Calculated properties

compound; system; functional; remark; out-of-plane electric field in the film (negative if it opposes the polarization) [MV/cm]
metal-ferroelectric-metal stack of (111)-oriented Pca2_1 Hf0.5Zr0.5O2 and Ir(111) electrodes at zero bias; 6 cation planes thick, ordered alloy, fcc Ir strained to fit the film, abrupt single-domain model, polarization counted from cubic fluorite, with 1/2 O added for each outermost cation at its top interface, polarized away from the top interface; PBEsol on r2SCAN+rVV10 geometries; not checked against measurements; -3.6
shorted capacitor of polar (Pca21) Hf0.5Zr0.5O2 (001) on Ti-ended TiN(111) and under W(110); 8 cation planes thick, ordered alloy, rock-salt TiN and bcc W strained to fit the film, abrupt single-domain model, polarization counted from cubic fluorite, polarized toward the top interface; RPBE on r2SCAN+rVV10 geometries; not checked against measurements; 5.2
a shorted capacitor of tetragonal (P4mm) PbTiO3 (001) on SrO-ended SrRuO3(001) and under Al(001); 17 cation planes thick, ending in TiO2, cubic perovskite SrRuO3 and fcc Al strained to fit the film, abrupt single-domain model, polarized away from the top interface; r2SCAN+rVV10; "not checked against measurements; an electrode reconstructed; carriers spilled into the film in r2SCAN+rVV10, so barriers and fields reflect a pinned band edge, not the interface"; -0.1
short-circuited stack of SrO-ended SrRuO3(001) bottom electrode, tetragonal P4mm BaTiO3 (001) film and SrO-ended SrMoO3(001) top electrode; 17 cation planes thick, ending in TiO2, cubic perovskite SrRuO3 and cubic perovskite SrMoO3 strained to fit the film, abrupt single-domain model, polarized away from the top interface, reached by spontaneous reversal from the opposite polarity; TASK on r2SCAN+rVV10 geometries; "not checked against measurements; sensitive to the k-mesh; sensitive to spin; a band edge is near the Fermi level in r2SCAN+rVV10, so carriers may spill into the film"; -0.7
a shorted capacitor of polar (Pca21) Hf0.5Zr0.5O2 (001) between Mo(110) electrodes; 8 cation planes thick, ordered alloy, bcc Mo strained to fit the film, abrupt single-domain model, polarization counted from cubic fluorite, with 1/6 O added for each outermost cation at its top interface, polarized toward the top interface; RPBE on r2SCAN+rVV10 geometries; not checked against measurements; 0.3
short-circuited SrVO3(001)/HfO2(001)/SrVO3(001) capacitor with a polar Pca2_1 film and VO2-terminated electrodes; 8 cation planes thick, cubic perovskite SrVO3 strained to fit the film, abrupt single-domain model, polarization counted from cubic fluorite; LDA on r2SCAN+rVV10 geometries; "not checked against measurements; the electrode is strained by up to 7.2%; an electrode reconstructed; sensitive to spin"; 4.6
parallel-plate capacitor of wurtzite-type Al0.67Sc0.33N(0001) with both Mo(110) plates grounded; 8 cation planes thick, ordered alloy with zigzag chains of the rarer cation, bcc Mo strained to fit the film, abrupt single-domain model, with 1/3 N removed and 1/3 O added for each outermost cation at its top interface, polarized away from the top interface; LDA on r2SCAN+rVV10 geometries; not checked against measurements; 1.9
short-circuited SrRuO3/PbTiO3/SrRuO3 (001) capacitor with a tetragonal P4mm film and RuO2-terminated electrodes; 17 cation planes thick, ending in PbO, cubic perovskite SrRuO3 strained to fit the film, abrupt single-domain model, with Ca in place of all the outermost cations at its top interface, polarized away from the top interface; RPBE on r2SCAN+rVV10 geometries; "not checked against measurements; sensitive to spin; a band edge is near the Fermi level in r2SCAN+rVV10, so carriers may spill into the film"; -4.0